Calculated properties

CH2CO* → CH2* + CO* on Mo(321) was studied in RPBE//rev-vdW-DF2, where its reaction barrier measured from the adsorbed reactant equals 0.79 eV and its saddle-point energy with respect to the gaseous reactant equals -1.14 eV.

Within optB88-vdW//rev-vdW-DF2, CCHCHCHCC(ads) → CCHCHCHC(ads) + C(ads) on Ru(0001) (remark: the same calculation in rev-vdW-DF2 missed its lab check) is found to have a reaction barrier measured from the adsorbed reactant of 0.81 eV.